Simulation summary

Compound; Space group; Theory; Mean Bader effective charge QB of Cr [e]; Mean Bader effective charge QB of Rh [e]; Mean Bader effective charge QB of Ir [e]
Cr3Rh3Ir2; Immm; DFT (r2SCAN); 0.90; -0.58; -0.49